DFT results

Calculations on a C atom (in C6H14NSi; bonded to 2 H and C, and to Si of the surface; C-C 1.58 Å, C-surface Si 1.88 Å) of reacted SiH3(NiPr2) (split into C6H14NSi (on N and Si), H (on Si) and 2 × H (on N)) on clean β-Si₃N₄(0001) slab (at a coverage of 0.67/nm²) with PBEsol ΔSCF on r2SCAN+rVV10 geometries (remark: not checked against measurements; the surface is metastable, as it has a lower form; other products may be lower) yield a C 1s BE shift (reference: C attached to C and 3 H in SiH₃(NiPr₂) vapor) of -0.53 eV.